First-principles data

ωB97M-V/SMD//B3LYP-D4 with no outer waters gives aqueous [Cu(OH)2(H2O)3] (square pyramidal, doublet) a lowest Cu–OH WBI of 0.29, a highest Wiberg bond index (WBI) between Cu and a hydroxide ligand of 0.30, a smallest Cu–O(water) Wiberg bond index (WBI) of 0.06 and a largest Cu–O(water) Wiberg bond index of 0.14. rev-vdW-DF2 gives the band of the symmetric Mo-O stretch of O bonded to Mo (one mode per cell) at the reacting site after the step Si-H* + MoO2Cl2 → Si-MoO2Cl* + HCl on 4H-SiC(0001), with one H on each top Si atom (1.0 nm² cell) (remark: the product may have lower forms) a bond length averaged over the stretching bonds of 1.692 Å. r2SCAN+rVV10//rev-vdW-DF2 predicts that scission of surface-bound NH2NH into surface-bound NH2 and NH on Cu(111) (remark: the same calculation in rev-vdW-DF2 missed its lab check) has an activation energy from the adsorbed reactant of 1.07 eV. r2SCAN+rVV10 predicts that a neutral In atom on Si's site in H-terminated Si(110) (simulation box cross-sectional area: 1.25 nm2) (remark: its k-points omit Γ, so the gap may be too wide) has a highest occupied level of the slab (with In in the top atomic layer, without that site's H, relative to vacuum) of -4.91 eV and a lowest unoccupied level of the slab (with In in the top atomic layer, without that site's H, relative to vacuum) of -3.47 eV. ωB97M-V//ωB97X-D3(BJ) gives gaseous ZnEt(NMe2) (name: (dimethylamido)(ethyl)zinc) (remark: not checked against measurements) a vertical ionization energy of 7.49 eV. r2SCAN on r2SCAN+rVV10 geometries predicts that an N atom (bonded to 2 C and Hf, and to Ta of the surface; one of 3 alike) of intact adsorbed HfCp(NMe2)3 on structurally distorted (100)-oriented cubic TaN with a bare surface (0.65 nm⁻² coverage) (remark: the thin slab distorts; the surface is metastable, as it has a lower form; a bond of the surface opens) has a ground-state partial charge on N from Bader analysis of -1.26 e, a QTAIM charge of N in the presence of the core hole, including the hole's charge of -1.20 e, an extra electrons in the adsorbate's Bader volumes with the core hole relative to the ground state (overestimate of charge transfer) of 0.57 and a max–min spread in initial-state N 1s chemical shifts among like atoms of 0.36 eV. r2SCAN meta-GGA gives a Si–Si defect pair (Si_Hf–Si_Hf) in monoclinic HfO2 (#14) (charge -2, C1 symmetry, local vibrational mode: the highest of 2, mainly a stretch of O-Si) a fraction of the mode's kinetic energy on one O atom 1.66 Å from the defect Si atom of 0.71, a proportion of the vibrational mode's kinetic energy carried by the defect Si with the smaller separation from its closest O of 0.17 and a fraction of the mode's kinetic energy on one O atom 1.72 Å from the defect Si atom of 0.06. non-spin-polarized r2SCAN+rVV10//rev-vdW-DF2 gives scission of surface-bound CCHCCHO into surface-bound CCHO and CHC on Mo(321) (remark: the same calculation in rev-vdW-DF2 missed its lab check; these minima needn't be the lowest) an ETS − E_min, with min the local minimum just before the transition state of 0.088 eV and a barrier of the reverse reaction from the nearest minimum on the product side of the transition state of 0.892 eV. PBE0-D3(BJ)//ωB97X-D3(BJ) gives the CF3⁻ + TeH fragmentation channel in DEA to gaseous TeH(CF3) (remark: not checked against measurements) a minimum energy thermochemically required for the reaction at 0 K of 0.58 eV. r2SCAN meta-GGA predicts that a Ga atom (bonded to 4 O; 3.78 Å from the defect) at interstitial H (charge -1; as H on metal; nearest metals Zn at 1.7 Å, Ga at 1.7 Å, Zn at 2.3 Å, Zn at 2.7 Å and Ga at 3.1 Å) in amorphous oxide with a metal composition of In:Ga:Zn = 4:1:1 (remark: such values missed their lab check; a learned potential made the glass; usually not the lowest form at this charge) has a C_Q (e²qQ/h) of ⁷¹Ga of 19.0 MHz and a quadrupole asymmetry parameter η of 0.80. rev-vdW-DF2 on r2SCAN+rVV10 geometries gives the reaction Hf-O + NH3 → Hf-NH2 + H-O of one molecule with one Hf-O bond in amorphous HfSiO4 (mean over 3 typical bonds) (remark: barely checked against measurements; a learned potential made the glass; probably about 0.2 eV too low, to judge by coupled cluster on molecules; the search is unsure in glasses with a metal; at some sites the attacked bond doesn't fully break) an energy of the transition state with respect to the separated reactants (free molecule and glass) of 1.45 eV. optB86b-vdW on r2SCAN geometries gives Li on the Ti site (Li_Ti) in TiSi2 (#70) (remark: not checked against measurements) a solution energy of Li relative to bulk Li and bulk Ti of 2.63 eV. ωB97M-V//r2SCAN+rVV10 gives SiH3(NMe2) adsorbed on Si(111), with one H on each top Si atom (intact molecule, surface coverage 0.87 nm^-2) (remark: not checked against measurements) an adsorption energy (negative if bound) of -0.37 eV. B2GP-PLYP-D3(BJ)//ωB97X-D3(BJ) predicts that the gas-phase dissociative ionization e⁻ + Si(NMe2)2(OEt) → Si(NMe2)(OEt)⁺ + NMe2 + 2 e⁻ (remark: not checked against measurements) has a minimum energy thermochemically required for the reaction at 0 K of 9.73 eV. HSE06 hybrid DFT gives Cu on Hf's site in HfZrO4 (Pc) (net spin 4 μB at charge +1 and 3 μB at charge 0) (remark: one charge is never the lowest (negative U); the same atoms are lower as another defect; the spin is unsure) a mass-weighted displacement ΔQ between charge states +1 and 0 of 2.81 amu^½ Å and a largest shift in atomic position between the relaxed +1 and 0 charge states of 0.14 Å. CCSD(T)//ωB97X-D3(BJ) predicts that the gas-phase dissociation BH2(OtBu) → BH(OtBu) + H (remark: not checked against measurements) has a bond dissociation energy at 0 K of 4.39 eV.